Calculated properties

1. polar orthorhombic (Pca21) HfO2 with Sr on 3.12% of the cation sites, compensating vacancies on 1.56% of the O sites and uncompensated vacancies on 3.12% of the O sites, stress-free, one quasi-random Hf31SrO61 cell, single domain, axis 1 the long one and 3 along the polarization as counted from fluorite: r2SCAN+rVV10 (remark: not checked against measurements) d33 -2.9 pm/V, d31 -1.9 pm/V, d32 -2.1 pm/V, d15 -2.4 pm/V, d24 5.9 pm/V, piezoelectric strain coefficient d33,f of a laterally clamped film, along c -4.15 pm/V
2. trimolybdenum silicide (Mo3Si) (Pm-3n, cubic), interstitial In atom: PBEsol on r2SCAN geometries (remark: not checked against measurements; it pushes an atom of Si off its site) solution energy of In relative to bulk In 7.86 eV
3. aluminum nitride (AlN), Ge atom occupying an Al lattice site adjacent to a missing N atom, charge -1, spin 1/2, about Cs symmetry, nucleus: Al with 3 N at 1.92 to 1.96 Å, 2.77 Å from the atom with the most spin, mean of 2 alike: DD-PBE0 on HSE06 geometries (remark: this charge is never the stable one; the isotropic part lacks core polarization) isotropic ²⁷Al HFCC 312 MHz, axial part b of the aluminum-27 hyperfine interaction (A∥ = A_iso + 2b) 17.9 MHz
4. Nb_2 cluster supported on bare rutile TiO2(110), lowest form found, unreacted with the surface: rev-vdW-DF2 (remark: the same calculation in r2SCAN+rVV10 missed its lab check; rests on an intact structure that is metastable against reacting with the surface; the program warned about an electronic state; its magnetic state differs between methods; depends on the slab's thickness) mean adsorption energy per atom relative to free atoms (positive = exothermic) 5.65 eV
5. O interstitial in amorphous In-Ga-Zn-O (In:Ga:Zn = 1:1:2), at a site where it rests at charge 0 as a peroxide ion, with O bonded to In at 2.17 Å, Zn at 2.25 Å, In at 2.31 Å, and O bonded to Zn at 1.95 Å, In at 2.12 Å: r²SCAN (remark: a learned potential made the glass; not checked against measurements, and a related check on crystals missed; a single hole may be bound too weakly; one site in one model) E_c − ε(0/1-) 1.16 eV, E_c − ε(1-/2-) 0.84 eV, ε(0/1-) − E_v 0.19 eV, ε(1-/2-) − E_v 0.52 eV
6. SiHMe3 adsorbed on bare bixbyite Y2O3(111), coverage 0.52 per nm², intact: ωB97M-V//r2SCAN+rVV10 (remark: not checked against measurements; at best metastable, as a reacted form is lower in r2SCAN+rVV10) E_slab+ads − E_slab − E_ads,free -0.95 eV
7. parallel bilayer of Bi2Te3 with its upper layer shifted 1/6 of the cell's long diagonal from AbCaB BcAbC stacking, sites lettered from the bottom, anions in capitals, AbCaB CaBcA is at 1/3: r2SCAN+rVV10 (remark: not checked against measurements) energy relative to AbCaB CaBcA stacking 93.40 meV per unit cell, interlayer distance between facing atomic planes 3.634 angstrom
8. the reaction CH3CH2I* → CH3CHI* + H* on Rh(111) precovered with 1.9 (MeCp) per nm², 1.57 nm² cell: RPBE//rev-vdW-DF2 (remark: an adsorbed state may be short-lived; only an estimate, as no saddle converged; further bonds break past the saddle; the top lies below the separated reactants or products) reverse E_a relative to isolated adsorbed products -0.27 eV
9. Ru (P63/mmc), free-standing 0.68 nm thick (11-20) film, 5 atomic layers, with 5 H atoms/nm² adsorbed in an ordered layer on the top face, 300 K, current along [1-100]: r²SCAN (remark: not checked against measurements; magnetic here, unlike the bulk, perhaps spuriously; functionals differ widely on its moments) G_ball/W 5.83 G₀/nm, area-normalized ballistic conductance 0.667 ×10¹⁵ S/m², ballistic conductance per unit area normalised by its bulk value 0.474, fraction of bulk conductivity at the same constant scattering time 0.143, G↑/(G↑ + G↓) in the ballistic limit (↑ = majority spin) 46 %, ballistic conductance ratio G/G_clean (same crystallographic direction) 0.961
10. amorphous gallium-zinc oxide (1:1 Ga:Zn), H atom (of a hydroxyl; nearest O at 0.983 and 1.71 Å; its O has Ga at 1.86 Å (which has 5 O), Zn at 1.94 Å (4 O)) at interstitial H (charge -1; as a hydroxyl; nearest metals Zn at 2.4 Å, Ga at 2.5 Å, Ga at 2.6 Å, Zn at 2.7 Å and Ga at 3.0 Å): LAK on r2SCAN geometries (remark: such values missed their lab check, which had only other elements; a learned potential made the glass; metals trap two of the electrons; includes a lasting rearrangement of the glass) ²H quadrupolar coupling constant (C_Q) 0.230 MHz, electric field gradient asymmetry parameter 0.06
11. amorphous phase of In-Ga-Zn-O with 2:1:3 cation stoichiometry, O atom (bonded to 3 In and 1 Zn; 3.75 Å from the defect) at interstitial H (charge -1; as a hydroxyl; nearest metals Zn at 2.4 Å, Ga at 2.4 Å, In at 2.6 Å, In at 2.8 Å and Zn at 3.0 Å): LAK on r2SCAN geometries (remark: such values missed their lab check; a learned potential made the glass; metals trap two of the electrons, and in HSE06 such forms are almost never as stable as charge +1) ¹⁷O quadrupolar coupling constant C_Q 2.55 MHz
12. monoclinic hafnia (P21/c, monoclinic), W atom occupying a Hf lattice site adjacent to an interstitial H atom, net spin 1 μB at charge +2 and 2 μB at charge +1, in a metastable form at charge +1: HISS (remark: the pair isn't bound at some charges) generalised configuration coordinate offset ΔQ between the +2 and +1 charge states 1.67 amu^½ Å, maximum atomic displacement between charge states +2 and +1 0.11 angstrom